Compound  Space group  Case  Functional  Result
InGa5TlSb7  R3m  -  GGA-PBEsol  G_Hill 23.98 GPa; E_VRH 61.44 GPa; C11 81.17 GPa; C12 30.54 GPa; C13 27.50 GPa; C33 88.18 GPa
GaAl2NP2  P3m1  -0.5% biaxial strain in the (0001) plane  r²SCAN  mean atomic volume 16.8 Å^3/atom
ZrWN  Imma  -  GGA-PBEsol  minimum optical phonon frequency ω_min at the Γ point (imaginary modes negative) 107.2 1/cm; electron-phonon mass enhancement parameter λ 0.408; conduction-electron mean free path at 300 K 6.256 nm
BiSBr  P21/m  -0.8% biaxial strain in the (100) plane  rVV10  strain energy E_s 0.503 meV per atom; avg. in-plane stress (+ = tension) -0.338 GPa